{"compound": "bare Ge(100) p(2x2) slab with tilted dimers", "system": "recoil ejection of Ge from the surface, kick along the outward normal to the Ge atom, which has 4 Ge-Ge bonds to the surface and lies 1.62 Å below the highest atom, 1.28 nm² cell at 0 K", "method": "r2SCAN molecular dynamics", "remark": "not checked against measurements", "estimated asymptotic outward kinetic energy of Ge for an initial recoil energy of 9.06 eV [eV]": 0.14, "estimated asymptotic outward kinetic energy of Ge for an initial recoil energy of 9.558 eV [eV]": 0.91}